Calculated properties

SiH4 on Si-terminated NbSi2(10-12) with 16.3 F atoms per nm² preadsorbed, simulation cell of 1.53 nm² in the surface plane by rev-vdW-DF2 (remark: the surface itself rearranges; it may split as it lands; the layer has a lower arrangement that the search missed; may include a further rebuilding of the surface) → Bader net charge Q_ads 0.03 e, ΔWF on adsorption -0.03 eV, highest harmonic vibrational frequency of the adsorbate 2193 cm-1
amorphous In-Zn mixed oxide with a molar In-to-Zn ratio of 1:2, O atom (bonded to 2 In and 2 Zn; 2.74 Å from the defect) at an O vacancy holding one H (charge -1; as H on metal; the missing O was bonded to 4 Zn; nearest metals Zn at 1.8 Å, Zn at 1.8 Å, Zn at 2.0 Å, Zn at 2.1 Å and Zn at 2.9 Å) by r²SCAN (remark: not checked against measurements; a learned potential made the glass; it may ionize in a larger cell; metals trap two of the electrons, and in HSE06 such forms are almost never as stable as charge +1; without the cell's charged background, about 0.2 eV higher per unit of positive charge; with the core hole its sign may differ) → O 1s BE shift (initial state only) vs. mean O BE of the defect-free film 0.09 eV, change in the atom's initial-state O 1s binding energy on introducing the defect 0.05 eV
Sc-on-Si antisite defect 0.4 Å under the Sc-terminated (010) face of ScSi, axes c < a < b by RPBE on rescaled rev-vdW-DF2 geometries (remark: the same calculation in rev-vdW-DF2 missed its lab check on pure metals; run without spin, though it may be magnetic) → substitution energy of Sc for Si relative to bulk Sc and bulk Si 2.55 eV
hydroxylated bixbyite In2O3(111) facet with bridging OH groups at a density of 3.4 per square nanometre, reaction O-H* + ZrCl4 → O-ZrCl3* + HCl (first ligand exchange), periodic cell with a 1.78 nm² cross section by r2SCAN+rVV10 → change in outward dipole moment per cell from the pre-reaction to the post-reaction surface (any gaseous product removed) -0.87 e Å
the reaction AlH3I* + Cu* → AlH2I* + CuH* on Al/Cu-terminated η2-CuAl(001) (axes b < c < a) by rev-vdW-DF2 (remark: this method missed its lab check; the saddle is only one stage's, and another may be higher; DFT didn't follow the whole path) → activation barrier with respect to the separately adsorbed reactants 0.61 eV
second intermediate along the reaction coordinate for Si–O cleavage by HF2⁻ in water (SiO2 modeled as a SiF3-OSiH3 cluster), 2 further explicit waters, etchant at 1 mol/L, associative path; at this point: adduct by B3LYP-D4/C-PCM → distance between the central Si and the leaving O 1.734 Å
antiparallel bilayer of Bi2Se3 in AbCaB CbAcB stacking, site letters run upward through the stack, cations lowercase and anions uppercase by HSE06 on r2SCAN+rVV10 geometries (remark: not checked against measurements) → valence band maximum at 0.05 of the way from Γ to M relative to the upper vacuum level -6.060 eV, wavefunction weight on layer 1 from the bottom at the valence band edge Ev 48 %, wavefunction weight on layer 2 from the bottom at the valence band edge Ev 52 %, Γ-valley conduction band edge Ec relative to the vacuum level on the upper side -4.965 eV, layer 1 contribution to the CBM (layers counted from the bottom) 56 %, layer 2 contribution to the CBM (layers counted from the bottom) 44 %
AlH(CH3)F + HF → AlHF2 + CH4 (gas-phase protonolysis) by transition-state theory with Eckart tunneling on CCSD(T)//ωB97X-D3(BJ) (remark: the same calculation in ωB97M-V missed its lab check on rates; overstated, as the saddle lies below the reactants) → common logarithm of the high-pressure limiting rate coefficient in cm³ molecule⁻¹ s⁻¹ at 100 °C -11.0, common logarithm of the high-pressure limiting rate coefficient in cm³ molecule⁻¹ s⁻¹ at 200 °C -11.4, common logarithm of the high-pressure limiting rate coefficient in cm³ molecule⁻¹ s⁻¹ at 300 °C -11.6, common logarithm of the high-pressure limiting rate coefficient in cm³ molecule⁻¹ s⁻¹ at 400 °C -11.8
reaction SiCl4* → SiCl3* + Cl* on Si-terminated CoSi2(111) precovered with 1.3 iPr-amd per nm², 1.49 nm² cell, iPr-amd: N,N'-diisopropylacetamidinate by RPBE//rev-vdW-DF2 (remark: the saddle is mainly another motion than the bond's breaking; the clean surface's cell may differ in width) → coverage-induced shift of the transition-state energy from its clean-surface value, both relative to the gas phase 0.84 eV
polar orthorhombic (Pca21) HfO2 with Sc on 12.5% of the cation sites and compensating vacancies on 3.12% of the O sites, (111) film at -2% biaxial strain, one quasi-random Hf28Sc4O62 cell, lowest unconstrained path found for polarization reversal in 32 formula units by r2SCAN+rVV10 → transition-state cell volume normalized per cation site 32.39 Å3, calculated E_gap (at the transition state) 4.67 eV
O interstitial near the m-HfO2(001)/a-SiO2 interface, 5.5 Å into amorphous SiO2 from interface 1, bonded to 1 O at charge +2 and to 2 Si at charge -2, EF at the VBM of monoclinic HfO2, O2 molecule reference by HISS (remark: one site in one model; includes a wider rearrangement of the stack; its depth differs with its charge; not checked against measurements) → E^f (q = -1) 5.17 eV
α-cristobalite SiO2(101) slab bearing 4.9 single silanols (≡Si-OH) per square nanometer of surface, band of the antisymmetric deformation of CH3 bonded to O (4 modes per cell) at the reacting site after the step O-Hf(OMe)3* + H2O → O-Hf(OH)(OMe)2* + MeOH (earlier: Hf(OMe)4 monomer binds at O-H and loses OMe as MeOH), lateral cell size 1.6 nm² by r2SCAN+rVV10 (remark: such values missed their lab check in r2SCAN+rVV10; the product may have lower forms) → intensity-weighted average harmonic wavenumber 1487 cm-1, vibrational wavenumber in the harmonic approximation with hydrogen exchanged for deuterium 1072 cm-1
amorphous In-Ga-Zn oxide (In:Ga:Zn = 2:1:3), Ga atom (bonded to 4 O; 3.51 Å from the defect) at an O vacancy (charge +2; the missing O was bonded to 2 In and 2 Zn; nearest metals In at 2.3 Å, In at 2.6 Å, Zn at 2.7 Å, Zn at 3.0 Å and Zn at 3.1 Å) by r²SCAN (remark: not checked against measurements; a learned potential made the glass; without the cell's charged background, about 0.2 eV higher per unit of positive charge; with the core hole its sign may differ) → Ga 1s BE shift (initial state only) vs. mean Ga BE of the defect-free film -0.13 eV, change in the atom's initial-state Ga 1s binding energy on introducing the defect -0.02 eV
hexagonal La2O3 [P-3m1], interstitial Co, in the lowest form on its migration path by r²SCAN (remark: not checked against measurements) → relaxation volume in charge state +1 with the Fermi level at the valence band maximum 6.8 Å3, relaxation volume ΔV_rel of the +1 charge state, Fermi energy at the conduction band edge 7.1 Å3
amorphous In-Zn mixed oxide with a molar In-to-Zn ratio of 1:5, Zn atom (bonded to 4 O at 1.88 to 2.03 Å), sample 4, generated by quenching, no defect introduced by r2SCAN with semicore states (remark: such values missed their lab check; a learned potential made the glass) → nuclear quadrupole coupling constant C_Q of ⁶⁷Zn 17.2 MHz
4H-SiC [P63mc], S on C's site next to a vacancy of C, in its lowest form at each charge by DD-r2SCAN (remark: not checked against measurements) → relaxation volume in charge state +1 with the Fermi level at the valence band maximum 7.5 Å3, relaxation volume ΔV_rel of the +1 charge state, Fermi energy at the conduction band edge 8.0 Å3, slope of defect formation energy vs. (001) biaxial tensile strain, charge state +1, Fermi level at VBM -73 meV/%, minimum ∂E_form/∂ε over orientations, uniaxial tension along [100] with lateral relaxation, charge state +1, Fermi level at Ev -147 meV/%, maximum strain derivative of the defect formation energy over orientations, uniaxial tension along [100], charge state +1, Fermi level at the VBM 30 meV/%
anatase titanium dioxide, nickel-on-titanium substitution (NiTi), charge -1, spin 1/2, about D2d symmetry, nucleus: Ti with 6 O at 1.85 to 1.99 Å, 3.75 Å from the atom with the most spin, mean of 4 alike by DD-PBE0 on HSE06 geometries → local spin population from Voronoi analysis 0.013 electrons
abstraction Sn(CH3)4(g) + O(g) → Sn(CH2)(CH3)3(g) + OH(g) by CCSD(T)//ωB97X-D3(BJ) (remark: the same calculation in ωB97M-V missed its lab check on activation energies; its basis overbinds saddles with such heavy atoms, so the barrier is probably too low) → transition-state enthalpy relative to the separated reactants at 298 K for the triplet pathway 28.3 kJ/mol
vitreous Ga2O3, reaction Ga-O + NH3 → Ga-NH2 + H-O of one molecule with one Ga-O bond, one bond selected for low ETS, r = 1.78 Å, CN(attacked Ga) = 4 O, CN(leaving O) = 2 Ga, θ(Ga–O–Ga) = 140° by r2SCAN+rVV10 (remark: a learned potential made the glass; other bonds change too) → zero-point vibrational energy correction for the pre-reactive complex with respect to the separated molecule and glass 0.17 eV
monoclinic zirconia, aluminum-on-zirconium substitution complexed with a carbon-on-oxygen substitution (AlZr–CO), charge +3, on the O site with 3 Zr at 2.05 to 2.16 Å, atom: O with 1 C at 1.27 Å and 2 Zr at 2.18 to 2.37 Å, 1.3 Å from the defect by HSE06 ΔSCF on r2SCAN geometries (remark: such values missed their lab check) → O 1s core-level shift relative to the same site in the perfect crystal 3.48 eV, O 1s XPS chemical shift vs. the mean of all oxygen sites in the defect-free crystal 3.23 eV
NbC (niobium carbide) [#225], nitrogen interstitial (N_{i}), ground-state configuration, N adjacent to 1 C by r²SCAN → shortest nitrogen-carbon distance 1.31 Å, d(N–nearest ideal C site) 1.03 Å
MgO (magnesium oxide) [#225], rhodium-on-magnesium substitution (RhMg), net spin moment: 1 μB for charge +2, 0 μB for charge +1 by HISS (remark: this method missed its lab check) → (2+/+) charge transition level above the VBM 1.03 eV, (2+/+) charge transition level below the CBM 6.78 eV
aqueous conversion of [Zr(H3SiO4)2(OH)3(H2O)]⁻ (distorted octahedral, singlet, ligand bound by 2 O, protonated at O ×6) to [Zr(H3SiO4)2(OH)3(H2O)]⁻ (octahedral, singlet, ligand bound by 2 O, protonated at O ×6), ligand, in any protonation state: silicate by ωB97M-V/SMD//B3LYP-D4 with no outer waters (remark: not checked against measurements) → standard Gibbs free energy change at 25 °C -7.5 kJ/mol
amorphous oxide with a metal composition of In:Ga:Zn = 1:3:6, Zn atom (bonded to 4 O at 1.99 to 2.05 Å), sample 7, generated by quenching, no defect introduced by r2SCAN with semicore states (remark: such values missed their lab check; a learned potential made the glass) → nuclear quadrupole coupling constant C_Q of ⁶⁷Zn -13.8 MHz